crystal & symmetry & case & functional & remark & work function [eV] & lab value \\
\hline
Sc2CuS & - & (110) film, about 10 Å thick (on the ordered crystal's own axes) & r2SCAN meta-GGA & - & 3.0 & - \\
corundum-type vanadium(III) oxide(11$\bar{2}$0) surface & - & slab thickness = 4.8 Å & r2SCAN meta-GGA & - & 4.0 & V2O3 (R-3c): work function = 4.9 eV (average for clean surface) \\
W$_{2}$RuNi & - & thin (100)-oriented layer, thickness ≈ 8 Å, indexed as {110} in the underlying tetragonal cell, Rh substituted for the outermost Ni & r2SCAN meta-GGA & - & 4.8 & - \\
monoclinic Sr$_{2}$PdAg(010) surface & P2$_{1}$/m, #11 & slab thickness = 6.9 Å & HISS & - & 2.9 & - \\
orthorhombic NbNiGe(010) surface & Pnma, #62 & slab thickness = 3.7 Å & DFT (PBEsol) & - & 4.5 & - \\
tetragonal Ta$_{4}$CoP(101) surface & P4/mcc, #124 & slab thickness = 7.7 Å & HSEsol & - & 4.3 & - \\
Mo4BSi & P4/mcc & (101) surface, 3.7 Å film & DFT (PBEsol) & - & 4.2 & - \\
cubic TiPdZn$_{2}$(110) surface & F$\bar{4}$3m, #216 & slab thickness = 10.8 Å & r²SCAN+SOC & - & 4.4 & - \\
NaO3 & Imm2 & (010) surface, 13.5 Å film & HISS & - & 6.1 & - \\
orthorhombic MnFe$_{6}$Al$_{5}$(010) surface & Cmmm, #65 & slab thickness = 6.0 Å & SCAN+rVV10 & doubtful & 4.7 & - \\
rhombohedral MgY$_{4}$Zn$_{2}$Al(10$\bar{1}$0) surface & R$\bar{3}$m, #166 & slab thickness = 7.3 Å & DFT (PBEsol) & - & 3.4 & - \\
Sc$_{2}$HfGa & - & thin (110)-oriented layer, approximately 9 Å thick, indexed in the ordered unit cell, with In on the outermost Ga sites & HSE06 hybrid DFT & - & 3.8 & - \\
SrMnSi & - & thin (100)-oriented layer, approximately 10 Å thick, indexed in the ordered unit cell, with La on the outermost Sr sites & HSE06 hybrid DFT & doubtful & 3.0 & - \\
orthorhombic RuRhPtAl$_{3}$(010) surface & Amm2, #38 & slab thickness = 8.3 Å & r²SCAN+SOC & - & 4.9 & - \\
orthorhombic Ta$_{4}$TiC$_{5}$(010) surface & Immm, #71 & slab thickness = 8.8 Å & vdW-DF-C09 & - & 3.6 & - \\
rhombohedral V$_{4}$Mo(0001) surface & R$\bar{3}$m, #166 & slab thickness = 4.3 Å & DFT (PBEsol) & - & 3.7 & - \\